Calculated properties

r2SCAN+U+rVV10 run on AlCl6Mo (R-3) finished: largest atomic magnetic moment = 2.10 Bohr magnetons, spontaneous magnetization = 0.00 T, ferromagnetic stabilization energy relative to the lowest competing magnetic order = -63 meV per magnetic atom
r2SCAN run on CoLi2OSe (Pmc2_1) finished: largest atomic magnetic moment = 2.27 Bohr magnetons, spontaneous magnetization = 0.00 T, ferromagnetic stabilization energy relative to the lowest competing magnetic order = -72.3 meV per magnetic atom
r2SCAN run on Hf2MnSi2 (P4/mbm) finished: largest atomic magnetic moment = 3.17 Bohr magnetons, spontaneous magnetization = 0.37 T, magnitude of the spin polarisation P at the Fermi energy = 27 %, ferromagnetic stabilization energy relative to the lowest competing magnetic order = 62 meV per magnetic atom
PBE run on MnFeF6 (P21/c) finished: largest atomic magnetic moment = 3.76 Bohr magnetons, spontaneous magnetization = 0.11 T, magnitude of the spin polarisation P at the Fermi energy = 100 %, ferromagnetic stabilization energy relative to the lowest competing magnetic order = -115 meV per magnetic atom
r2SCAN run on Eu2H7Re (Fmm2) finished: largest atomic magnetic moment = 6.63 Bohr magnetons, spontaneous magnetization = 1.40 T, ferromagnetic stabilization energy relative to the lowest competing magnetic order = 12 meV per magnetic atom
r2SCAN+rVV10 run on BiCo2O5Rb (Cmc2_1) finished: largest atomic magnetic moment = 2.51 Bohr magnetons, spontaneous magnetization = 0.00 T, ferromagnetic stabilization energy relative to the lowest competing magnetic order = -274 meV per magnetic atom
r2SCAN+U run on Mg3MnO4 (R-3m) finished: largest atomic magnetic moment = 4.22 Bohr magnetons, spontaneous magnetization = 0.00 T, ferromagnetic stabilization energy relative to the lowest competing magnetic order = -52 meV per magnetic atom
r2SCAN run on BaKO6Re2 (P4/mmm) finished: largest atomic magnetic moment = 0.75 Bohr magnetons, spontaneous magnetization = 0.00 T, magnitude of the spin polarisation P at the Fermi energy = 0.0 %, ferromagnetic stabilization energy relative to the lowest competing magnetic order = -132 meV per magnetic atom
PBE run on Li2NiO4Ti (Imma) finished: largest atomic magnetic moment = 1.32 Bohr magnetons, spontaneous magnetization = 0.00 T, ferromagnetic stabilization energy relative to the lowest competing magnetic order = -309 meV per magnetic atom
r2SCAN run on Fe2TiO6 (P3) finished: largest atomic magnetic moment = 3.81 Bohr magnetons, spontaneous magnetization = 0.00 T, ferromagnetic stabilization energy relative to the lowest competing magnetic order = -73 meV per magnetic atom
PBE run on K3MnO4 (Pmn2_1) finished: largest atomic magnetic moment = 1.39 Bohr magnetons, spontaneous magnetization = 0.14 T, ferromagnetic stabilization energy relative to the lowest competing magnetic order = 0.0 meV per magnetic atom
r2SCAN+U run on FeMnO6Y2 (P2_1/c) finished: largest atomic magnetic moment = 3.94 Bohr magnetons, spontaneous magnetization = 0.00 T, ferromagnetic stabilization energy relative to the lowest competing magnetic order = -73 meV per magnetic atom
r2SCAN+rVV10 run on CrHf2Mn2N5 (R3m) finished: largest atomic magnetic moment = 3.58 Bohr magnetons, spontaneous magnetization = 0.00 T, ferromagnetic stabilization energy relative to the lowest competing magnetic order = -309 meV per magnetic atom
r2SCAN run on Co6H (C2/m) finished: largest atomic magnetic moment = 1.98 Bohr magnetons, spontaneous magnetization = 1.88 T, magnitude of the spin polarisation P at the Fermi energy = 62 %, ferromagnetic stabilization energy relative to the lowest competing magnetic order = 43.5 meV per magnetic atom
r2SCAN+rVV10 run on Cl6MnRu (C2) (remark: the magnetic order is undecided) finished: largest atomic magnetic moment = 4.04 Bohr magnetons, spontaneous magnetization = 0.19 T, magnitude of the spin polarisation P at the Fermi energy = 100 %, ferromagnetic stabilization energy relative to the lowest competing magnetic order = 0.0 meV per magnetic atom
r2SCAN+U+rVV10 run on Br4MnMo (P-42c) finished: largest atomic magnetic moment = 4.45 Bohr magnetons, spontaneous magnetization = 0.00 T
r2SCAN+U run on Li5Mn4O10 (P1) finished: largest atomic magnetic moment = 3.20 Bohr magnetons, ferromagnetic stabilization energy relative to the lowest competing magnetic order = -3 meV per magnetic atom
r2SCAN run on K2CrIr3As4 (C222) finished: largest atomic magnetic moment = 2.76 Bohr magnetons, spontaneous magnetization = 0.00 T, magnitude of the spin polarisation P at the Fermi energy = 0.0 %, ferromagnetic stabilization energy relative to the lowest competing magnetic order = -8 meV per magnetic atom
r2SCAN run on EuZr(BO3)2 (P-31c) (remark: the magnetic order is undecided) finished: largest atomic magnetic moment = 6.77 Bohr magnetons, spontaneous magnetization = 0.67 T, ferromagnetic stabilization energy relative to the lowest competing magnetic order = 0.0 meV per magnetic atom
r2SCAN run on Co2La (I4_1/amd) finished: largest atomic magnetic moment = 1.61 Bohr magnetons, spontaneous magnetization = 0.47 T, magnitude of the spin polarisation P at the Fermi energy = 35 %
r2SCAN+U run on Ba8Co8O23 (P6_3/mmc) (remark: the magnetic order is undecided) finished: largest atomic magnetic moment = 2.88 Bohr magnetons, spontaneous magnetization = 0.31 T
r2SCAN run on Br16Cs8Cu7 (Immm) finished: largest atomic magnetic moment = 0.41 Bohr magnetons, spontaneous magnetization = 0.00 T, ferromagnetic stabilization energy relative to the lowest competing magnetic order = -6 meV per magnetic atom
r2SCAN+rVV10 run on Mn2O6W (P312) finished: largest atomic magnetic moment = 4.05 Bohr magnetons, spontaneous magnetization = 0.24 T, ferromagnetic stabilization energy relative to the lowest competing magnetic order = -61 meV per magnetic atom
PBE run on CrS (Pbcm) finished: largest atomic magnetic moment = 2.95 Bohr magnetons, spontaneous magnetization = 0.00 T, magnitude of the spin polarisation P at the Fermi energy = 0.0 %, ferromagnetic stabilization energy relative to the lowest competing magnetic order = -110 meV per magnetic atom [observed: CrS (monoclinic, C2/c): ordered moment = 3.4 μB (for Cr, neutron diffraction)]
r2SCAN+U run on O3TiZr2 (P-62m) (remark: the magnetic order is undecided) finished: largest atomic magnetic moment = 0.31 Bohr magnetons, spontaneous magnetization = 0.00 T, magnitude of the spin polarisation P at the Fermi energy = 0.0 %, ferromagnetic stabilization energy relative to the lowest competing magnetic order = -3 meV per magnetic atom
r2SCAN run on Fe4RuZr (F-43m) finished: largest atomic magnetic moment = 2.77 Bohr magnetons, spontaneous magnetization = 1.59 T, magnitude of the spin polarisation P at the Fermi energy = 30 %, ferromagnetic stabilization energy relative to the lowest competing magnetic order = 158 meV per magnetic atom
r2SCAN+rVV10 run on BaCoCuO5Y (P4/mmm) finished: largest atomic magnetic moment = 2.53 Bohr magnetons, spontaneous magnetization = 0.04 T, magnitude of the spin polarisation P at the Fermi energy = 40 %, ferromagnetic stabilization energy relative to the lowest competing magnetic order = -88.1 meV per magnetic atom
r2SCAN run on As3Rh3Ti2V (I-4m2) (remark: the magnetic order is undecided) finished: largest atomic magnetic moment = 1.27 Bohr magnetons, spontaneous magnetization = 0.08 T, magnitude of the spin polarisation P at the Fermi energy = 100 %, ferromagnetic stabilization energy relative to the lowest competing magnetic order = 0.7 meV per magnetic atom
r2SCAN+U run on CuMnNaO4 (Imma) finished: largest atomic magnetic moment = 2.69 Bohr magnetons, spontaneous magnetization = 0.15 T, ferromagnetic stabilization energy relative to the lowest competing magnetic order = -84 meV per magnetic atom
r2SCAN run on Ni8H (Fm-3m) finished: largest atomic magnetic moment = 0.86 Bohr magnetons, spontaneous magnetization = 0.73 T, magnitude of the spin polarisation P at the Fermi energy = 79 %, ferromagnetic stabilization energy relative to the lowest competing magnetic order = 84 meV per magnetic atom
PBE run on GdMg3 (Pm-3m) finished: largest atomic magnetic moment = 7.46 Bohr magnetons, spontaneous magnetization = 0.00 T, magnitude of the spin polarisation P at the Fermi energy = 0.0 %, ferromagnetic stabilization energy relative to the lowest competing magnetic order = -104 meV per magnetic atom
r2SCAN run on As4BaCaMn4 (P4/mmm) finished: largest atomic magnetic moment = 3.87 Bohr magnetons, spontaneous magnetization = 0.00 T, ferromagnetic stabilization energy relative to the lowest competing magnetic order = -418 meV per magnetic atom